Simulation summary

Task: estimate the LAK on r2SCAN geometries result for an H atom (neighbours Ga at 1.59 Å (which has 3 O), Zn at 1.84 Å (4 O); nearest O at 2.50 and 2.75 Å) at an O vacancy holding one H (charge 0; as H on metal; the missing O was bonded to 1 In, 1 Ga and 1 Zn; nearest metals Ga at 1.8 Å, Zn at 2.1 Å, In at 2.5 Å, Zn at 2.7 Å and Zn at 3.2 Å) in amorphous InGaZnO4 (remark: a learned potential made the glass; it may ionize in a larger cell; this form is never the stable one in HSE06).
Answer: s-like net spin within the atom's PAW radius 0.003 electrons